compound  space group  case  theory  remark  result
low-cristobalite SiO2(101) (single-silanol coverage: 4.9 nm⁻²)  -  band of the rock of CH3 bonded to N (the 2nd highest in wavenumber of 3 such; 3 modes per cell) at the reacting site after the step Ge-O-H* + Hf(NMe2)4 → Ge-O-Hf(NMe2)3* + HNMe2 (earlier: GeCl4 binds at O-H and loses Cl as HCl, then H2O replaces the grafted group's Cl with OH, releasing HCl (three times)), computational cell 1.6 nm² in area  DFT-PBEsol  not checked against measurements; the product may have lower forms  infrared band strength per cell for out-of-plane polarisation 6.8 km/mol
clean alpha-Al2O3 (1-102)  -  etch step CH3Cl(g) → CH3 (on 1 O) + Cl (on 1 Al) (CH3Cl breaking its C-Cl bond), simulation box with 1.22 nm² in-plane area  rev-vdW-DF2//r²SCAN+rVV10  not checked against measurements  reaction barrier measured from the adsorbed initial state 1.47 eV; transition-state energy minus the sum of the isolated reactant energies 0.76 eV; energy barrier for the reverse reaction 1.83 eV
amorphous InGaZnO4 with 6.9 OH/nm²  -  band of the bend of OH bonded to Ga and In (the lower in wavenumber of 2 such; one mode per cell) at the reacting site before the step O-H* + Si(OEt)4 → O-Si(OEt)3* + EtOH, computational cell 1.2 nm² in area  r²SCAN+rVV10  such values missed their lab check in r2SCAN+rVV10; one small patch, and a learned potential made the glass; less sure, as it couples to atoms that were held  band position (harmonic approximation) 392 1/cm; harmonic frequency of the deuterated isotopologue (D replacing H) 317 1/cm
Cu substituting for Mo at the coincidence interface of tetragonal MoSi2(110) with Ti(0001)  -  one solute atom per 0.71 nm², matched at 4:9 surface cells, rotated by 0.1°, Ti strained by 2.8% and 2.5%  DFT-PBEsol  not checked against measurements; an idealized interface, with no sites tried inside the Ti  min E_seg vs. substitutional solute in bulk MoSi2 (E_seg < 0: segregation favored) -2.42 eV
amorphous gallium-zinc oxide (1:5 Ga:Zn)  -  Ga atom (bonded to 4 O; 3.04 Å from the defect) at an O vacancy holding one H (charge +1; as H on metal; the missing O was bonded to 1 Ga and 3 Zn; nearest metals Zn at 1.7 Å, Zn at 2.1 Å, Zn at 2.2 Å, Ga at 3.0 Å and Zn at 3.4 Å)  DFT-r2SCAN  not checked against measurements; a learned potential made the glass; without the cell's charged background, about 0.2 eV higher per unit of positive charge; with the core hole its sign may differ  initial-state chemical shift of the Ga 1s binding energy from its mean in the defect-free film 0.21 eV; ΔEB(Ga 1s, initial state) with respect to the same site in the defect-free cell 0.17 eV
O_i close to the Si(001)–HfO2 boundary  -  0.5 Å into the Si from interface 2, the lower (001) face of Si against HfO2, bonded to 2 Si at charge 0, Fermi level at the VBM of Si, against O2 molecules  DFT-HSE06  one site in one model; not checked against measurements  E_f (q = 0) -3.93 eV
amorphous Ga-Zn oxide (Ga:Zn = 1:1)  -  Ga atom (bonded to 4 O; 3.85 Å from the defect) at interstitial H (charge -1; as a hydroxyl; nearest metals Zn at 2.5 Å, Zn at 2.6 Å, Zn at 3.0 Å, Ga at 3.0 Å and Zn at 3.2 Å)  LAK on r²SCAN geometries  such values missed their lab check; a learned potential made the glass; metals trap two of the electrons  C_Q(⁷¹Ga) 6.4 MHz
freestanding graphene  -  one impact of a neutral 50 eV Ar atom, 75° off-normal incidence, aimed along a line 1.77 Å from one top-layer C atom and 1.39 Å from another, substrate temperature 0 K, depths relative to the highest substrate atom, negative above it  r²SCAN molecular dynamics  one trajectory, not a mean  nearest-neighbor distance of the projectile at t = 25.9 fs 2.60 Å; nearest-neighbor distance of the projectile at t = 30.1 fs 2.51 Å; nearest-neighbor distance of the projectile at t = 50.7 fs 2.07 Å; nearest-neighbor distance of the projectile at t = 69.2 fs 2.30 Å; nearest-neighbor distance of the projectile at t = 91.2 fs 3.10 Å; nearest-neighbor distance of the projectile at t = 113.1 fs 3.77 Å
4H-SiC  P63mc  Sc on Si's site next to interstitial C, 4H polytype, charge 0, spin 1/2, on the quasi-cubic site of Si, about Cs symmetry, nucleus: Si with 4 C at 1.83 to 1.95 Å, 4.6 Å from the atom with the most spin  DFT-HSE06  the isotropic part lacks core polarization  ²⁹Si a_iso -14.7 MHz; A_dip(²⁹Si) (A∥ = A_iso + 2A_dip) -1.78 MHz
sinoite (Si2N2O)  -  B(Si) defect, M_tot = 2 μ_B at q = +1, M_tot = 1 μ_B at q = 0  DFT-HSE06  -  total mass-weighted distortion ΔQ (+1/0) 1.15 amu^½ Å; largest single-atom relaxation between charge states +1 and 0 0.11 Å
wurtzite AlN  -  Sc(Al)–Ti(Al) pair, charge -1, spin 1, about Cs symmetry, nucleus: Ti with 4 N at 2.03 to 2.22 Å, part of the defect and with the most spin  DFT-HSE06  not checked against measurements  CQ(⁴⁷Ti) 15.7 MHz; η 0.55
F-43m BAs with [Te_As] = 1.1×10²¹ cm⁻³ (3.12% of As sites)  -  periodic dopants in charge state q = 0, undoped lattice parameters from r2SCAN  DFT-r2SCAN  not checked against measurements  spin–orbit coupling (SOC) contribution to the Fermi level position above the conduction band bottom for rigid-band filling of the pure host to the same electron density 0.000 eV
bare Ta(110) substrate  -  ordered monolayer of the phosphonic acid C11H26NO3P (R-PO(OH)2 → RPO3H* + ½ H2, R = 11-aminoundecyl), coverage 4.35 molecules nm⁻², 1 per surface cell  BEEF-vdW on rev-vdW-DF2 geometries  this kind of calculation missed its lab check; such changes were mostly too negative  overlayer-induced change in work function ΔW -1.95 eV
a single Mn adatom at a B step (with a triangular microfacet) of Ru(0001)  -  -  transition-state theory on RPBE with PBEsol's prefactor  the same calculation in r2SCAN+rVV10 missed its lab check on barriers  hopping rate per path for step descent at 25 °C 440 s⁻¹; hopping rate per path for step descent at 100 °C 40000 s⁻¹; hopping rate per path for step descent at 250 °C 6.8e+06 s⁻¹; hopping rate per path for step descent at 400 °C 1.2e+08 s⁻¹
the reaction RhH(CO)4* → RhH(CO)3* + CO* on Rh(111) precovered with 9.9 H per nm²  -  1.01 nm² cell  harmonic transition-state theory on rev-vdW-DF2  this method missed its lab check on clean surfaces' barriers; may be too fast, as any rise to the separated fragments isn't counted  log10 of the unblocked reaction probability per gas-surface encounter at 300 °C (no blocking by the layer) 0.0
vacancy-compensated Al-doped Pca2₁ ZrO2 (Al on 6.25% of cation sites, vacancies on 1.56% of O sites) with the dopants filling adjacent cation planes normal to b in turn  -  homogeneous switching, Pca2_1 → Pbcm → Pca2_1 with O crossing the cation planes, stress-free Zr30Al2O63 cell  DFT-PBEsol  not checked against measurements  polarization switching barrier 145.5 meV per formula unit; E_reversed − E_initial (dopants fixed in place) 0.1 meV per formula unit; spontaneous polarization Ps (half the switched charge along c) 74.2 μC/cm2
amorphous InGaZnO_x (In/Ga/Zn molar ratio 2/1/3)  -  O atom (bonded to 1 In and 3 Zn; 2.57 Å from the defect) at interstitial H (charge -1; as H on metal; nearest metals Zn at 1.7 Å, Ga at 1.8 Å, In at 2.6 Å, Ga at 3.0 Å and Zn at 3.0 Å)  DFT-r2SCAN  such values missed their lab check; a learned potential made the glass; usually not the lowest form at this charge  ¹⁷O quadrupolar coupling constant C_Q 3.09 MHz; quadrupole asymmetry parameter η 0.81
Mo2C  Pbcn, no. 60  ζ-Fe2N prototype, lattice axes ordered a < c < b, tensile loading along [010], transverse and shear stresses relaxed  DFT-r2SCAN  past the first instability in r2SCAN  transverse strain perpendicular to the loading direction and to [100] at 12.5% tensile strain -2.1 %; transverse strain perpendicular to the loading direction and to [100] at 15% tensile strain -2.6 %; transverse strain perpendicular to the loading direction and to [100] at 17.5% tensile strain -3.1 %; transverse strain perpendicular to the loading direction and to [100] at 20% tensile strain -3.8 %
Ir(111) covered by a quarter monolayer of fcc-hollow O in a (2×2) structure  -  band of the antisymmetric Ru-C stretch of CH bonded to two C and Ru (mixed with the skeletal bend at Ru bonded to 10 C; skeletal bend at C bonded to three C and Ru; the higher in wavenumber of 2 such; one mode per cell) at the reacting site after the step Ru(EtCp)2 → C14H17Ru* + H* (Ru(EtCp)2 dissociates at a C-H bond of an ethyl's CH3), computational cell 1.0 nm² in area  rev-vdW-DF2  the product may have lower forms  mean length of the bonds involved in the stretch 2.199 Å
gaseous RuO(NH2)F3  -  -  ωB97X-D3(BJ)  -  electric dipole moment 3.65 D
amorphous indium-gallium oxide (2:1 In:Ga)  -  O atom (bonded to 3 In; 3.66 Å from the defect) at interstitial H (charge +1; as a hydroxyl; nearest metals In at 2.5 Å, In at 2.6 Å, In at 2.7 Å, In at 2.7 Å and Ga at 3.2 Å)  DFT-r2SCAN  not checked against measurements; a learned potential made the glass; without the cell's charged background, about 0.2 eV higher per unit of positive charge; with the core hole its sign may differ  initial-state chemical shift of the O 1s binding energy from its mean in the defect-free film -0.07 eV; ΔEB(O 1s, initial state) with respect to the same site in the defect-free cell -0.04 eV
amorphous InGaZnO_x (In/Ga/Zn molar ratio 3/1/2)  -  O atom (bonded to 2 In and 1 Ga; 3.37 Å from the defect) at an O vacancy with one H 2.1 Å away (charge -1; as H on metal; the missing O was bonded to 3 In; the metals nearest to the vacant site are In at 1.8 Å, In at 2.1 Å, In at 2.5 Å, In at 3.7 Å and In at 3.7 Å)  DFT-r2SCAN  not checked against measurements; a learned potential made the glass; the structure isn't a minimum in HSE06; it may ionize in a larger cell; metals trap two of the electrons, and in HSE06 such forms are almost never as stable as charge +1; without the cell's charged background, about 0.2 eV higher per unit of positive charge; with the core hole its sign may differ  initial-state chemical shift of the O 1s binding energy from its mean in the defect-free film 0.21 eV; ΔEB(O 1s, initial state) with respect to the same site in the defect-free cell 0.27 eV
amorphous InGaZnO_x (In/Ga/Zn molar ratio 2/1/1)  -  Zn atom (bonded to 4 O; to 5 O without the defect; 2.92 Å from the defect) at an O vacancy (charge +2; the missing O was bonded to 3 In and 1 Zn; nearest metals In at 2.2 Å, In at 2.4 Å, In at 2.4 Å, Zn at 2.9 Å and Ga at 3.5 Å)  LAK on r²SCAN geometries  such values missed their lab check; a learned potential made the glass; includes a lasting rearrangement of the glass  ⁶⁷Zn quadrupole coupling C_Q (eQV_zz/h) 12.7 MHz
silicon-rich hydrogenated amorphous silicon nitride (SiN:H) with 13% H (modelled as Si52N56H16)  -  reaction Si-Si + NH3 → Si-NH2 + H-Si of one molecule with one Si-Si bond, at one 2.6 Å bond picked for a low transition state, with the attacked Si bonded to 2 N and 2 Si, and the leaving Si to 1 N and 3 Si at angles of 109°, 112° and 126° to the bond  r²SCAN+rVV10  the glass is a bond-switching model  ZPE correction to the energy of the reactant complex (relative to the isolated molecule and pristine glass) 0.12 eV; zero-point contribution to the energy of reaction (referenced to the isolated molecule and pristine glass) 0.04 eV